tetragonal NbCl₅ (niobium(V) chloride) (I4/m, tetragonal) by PBE+rVV10L (remark: doubtful) -> directionally averaged hole effective mass (harmonic mean) 3.026 m_e
trigonal ScGe₂SbTe₅ (P3m1, trigonal) by rev-vdW-DF2 -> directionally averaged hole effective mass (harmonic mean) 0.150 m_e
monoclinic ordered Si₀.₅Ge₂.₅N₄ (Pm, monoclinic) by DFT (PBEsol) (remark: doubtful) -> directionally averaged hole effective mass (harmonic mean) 8.614 m_e
trigonal InGaAl₄Sb₆ (P3m1, trigonal) by DFT (PBE) -> directionally averaged hole effective mass (harmonic mean) 0.153 m_e